Simulation summary

At the EV93 level, KCaBN2 in I-4m2 (remark: doubtful) shows a harmonic mean of the directional hole effective masses of 3.817 m_0. According to PBEsol, ZnCd4SeTe4 in Imm2 has a harmonic mean of the directional hole effective masses of 0.145 m_0, an isotropic shear modulus μ (Hill approximation) of 15.57 GPa, a Hill Young's modulus EH of 41.86 GPa, a ν_VRH of 0.344 and an aggregate compressional wave velocity VP of 3.359 km s⁻¹. According to r²SCAN+D3(BJ)-ATM, BaSrI2Cl2 in R3m has a harmonic mean of the directional hole effective masses of 1.102 m_0 and a highest Gamma-point phonon wavenumber of the calculated cell of 151.3 1/cm. According to BEEF-vdW, YTiBr2Cl4 in P1 (remark: doubtful) has a harmonic mean of the directional hole effective masses of 7.585 m_0. According to LDA, Rb2Zn2OSe2 in C2/m has a harmonic mean of the directional hole effective masses of 0.544 m_0. At the TASK level, ZnSiN2 (zinc silicon nitride) in R-3m shows a harmonic mean of the directional hole effective masses of 0.625 m_0. According to OFR2, K2ZnO2 in I4/mmm (remark: doubtful) has a harmonic mean of the directional hole effective masses of 2.533 m_0. At the r²SCAN+SOC level, MgCd2SeSTe in Cm shows a harmonic mean of the directional hole effective masses of 0.351 m_0. According to vdW-DF2, Cd2Zn3SSe4 in R3m has a harmonic mean of the directional hole effective masses of 0.300 m_0. According to PBEsol, ZnTlAlSeS2Te in P1 has a harmonic mean of the directional hole effective masses of 0.210 m_0, an isotropic shear modulus μ (Hill approximation) of 18.73 GPa, a Hill Young's modulus EH of 48.22 GPa, a highest Gamma-point phonon wavenumber of the calculated cell of 419.5 1/cm, a mixing enthalpy with respect to P1 ZnTlAlSe3Te and P1 ZnTlAlS3Te of -0.622 meV atom⁻¹ and a ν_VRH of 0.287. At the LMBJ level, ZrTiPt2Si2 in P-4m2 shows a harmonic mean of the directional hole effective masses of 0.615 m_0. At the LDA level, Ca4SeTe3 in Cmmm shows a harmonic mean of the directional hole effective masses of 0.308 m_0, an isotropic shear modulus μ (Hill approximation) of 29.98 GPa, a Hill Young's modulus EH of 74.25 GPa, a ν_VRH of 0.238 and an aggregate compressional wave velocity VP of 4.388 km s⁻¹.